DFT results

compound  system  functional  remark  result
clean TiN(100)  reaction Ru(dmbd)(CO)3 → Ru(CO)3* + dmbd* (Ru(dmbd)(CO)3 = tricarbonyl(2,3-dimethylbutadiene)ruthenium) at a full inhibitor layer of butanal (bound by butanal → C4H7O* + ½ H2; 5.6 per nm²), less one molecule per cell,, 1.78 nm² cell  r2SCAN+rVV10  not checked against measurements; from a constrained structure, not a true saddle; its electronic state is in doubt; the inhibitors move aside, over an unknown barrier  activation barrier from the adsorbed state 4.20 eV
amorphous HfO2  reaction Hf-O + H2 → Hf-H + H-O of one molecule with one Hf-O bond, at the bond with the lowest transition state found  rev-vdW-DF2 on r2SCAN+rVV10 geometries  barely checked against measurements; a learned potential made the glass; probably about 0.2 eV too low, to judge by coupled cluster on molecules; the search is unsure in glasses with a metal; the attacked bond doesn't fully break; a higher saddle may lie on the way  reaction barrier measured from the molecule's most stable state beside the bond 0.67 eV